| formula | system | functional | remark | pre-modification mean Bader charge of surface Al that becomes bonded to 2 added F [e] | mean Bader charge of surface Al bonded to 2 added F, after modification [e] | average initial length of the Al–N back bonds left unbroken by the modification, for surface Al atoms that bond to 2 added F [Å] | mean bond distance from surface Al carrying 2 added F to its back-bonded N neighbours, intact bonds, after modification [Å] |
|---|---|---|---|---|---|---|---|
| AlN(10-10), with one OH on each top Al and one H on each top N, after adsorbing 6.5 HF per nm² | lateral cell area of 0.93 nm² | r2SCAN+rVV10 | a rebuilt layer, which a real surface needn't reach; the starting surface has a lower form | 2.52 | 2.57 | 1.891 | 1.971 |